Cu$_{2}$MgSiSe$_{4}$ (I-42m, No. 121)
functional: HISS
electron band mass: 0.19 mₑ

ordered Mg$_{0.125}$Cd$_{0.875}$S (P3m1, No. 156)
functional: DSH
calculated lowest direct band-gap energy E$_{dir}$: 3.024 eV

Zn-V-Ga compound ZnV$_{2}$Ga$_{4}$ (I4/mmm, No. 139)
functional: HSE06
DOS near E$_{F}$ (about ±0.2 eV): 0.354 states/eV per atom

yttrium silver indium oxide Y$_{3}$Ag$_{4}$InO$_{8}$ (R-3m, No. 166)
functional: HSE06
calculated lowest direct band-gap energy E$_{dir}$: 3.231 eV